First-principles data

- amorphous In-Zn oxide (In:Zn = 1:2), O atom (of a hydroxyl; neighbours In at 2.09 Å (which has 5 O), In at 2.17 Å (6 O); H at 0.980 Å; 0.98 Å from the defect) at interstitial H (charge +1; as a hydroxyl; nearest metals Zn at 2.3 Å, In at 2.6 Å, In at 2.8 Å, In at 2.9 Å and Zn at 3.2 Å), 1 eV broadening, energy scale calibrated to ZnO's measured peak: r2SCAN with a full core hole (remark: such values missed their lab check; a learned potential made the glass) O K-edge absorption onset at a cross section of 0.25 Mb 533.16 eV, O K-edge XAS centroid (528–548 eV) 539.08 eV, energy position of peak 1 of 2 in the O K-edge X-ray absorption near-edge structure 536.1 eV, energy position of oxygen K-edge XANES peak 2 of 2 538.9 eV
- oxidation by aqueous peracetic acid plus HF of the Si-Si back bond of SiH$_{2}$-Si on an edge of an H-capped Si10 cluster ((100) model), multi-step oxidation pathway, 3 extra explicit waters, 1 mol L⁻¹ pre-associated etchant: ωB97M-V/SMD//B3LYP-D4 (remark: this method missed its lab check) Gibbs free energy of association of the separated reactants into the reactant complex at 25 °C 23.2 kJ mol⁻¹, activation free energy from the separated reactants to the first transition state (Si–O bond formation) at 25 °C 111.3 kJ mol⁻¹, Gibbs energy of the addition intermediate at 25 °C measured from the isolated reactants 98.7 kJ mol⁻¹, relative free energy ΔG of transition state 2 (Si–O formation with rupture of Si–Si and O–O) at 25 °C with the separated reactants taken as zero 120.8 kJ mol⁻¹, ΔG$_{PC}$ relative to isolated reactants (T = 25 °C) -445.6 kJ mol⁻¹
- aluminum nitride (AlN), Ni incorporated on the Al sublattice, charge -1, spin 1, about Cs symmetry, nucleus: N with 3 Al at 1.83 to 1.86 Å and 1 Ni at 2.01 Å, 2.01 Å from the atom with the most spin, mean of 2 alike: HSE ¹⁴N isotropic hyperfine coupling constant 5.26 MHz, dipolar hyperfine coupling T of ¹⁴N (A∥ = A$_{iso}$ + 2T) 1.58 MHz, ¹⁴N quadrupole coupling constant e²qQ/h 0.49 MHz, EFG asymmetry parameter η 0.56, Voronoi spin population of the atom 0.057 electrons, atomic s spin population ρ$_{s}$ (PAW sphere) 0.004 electrons
- cubic BAs in F$\bar{4}$3m, Au interstitial defect, using elemental reference phases for the atomic chemical potentials: r2SCAN with HSE06 band edges (remark: a lower state may be missing; not checked against measurements) energy of defect formation with the Fermi level at the gap centre 7.45 eV, favored charge state for the Fermi level at the gap center 1 e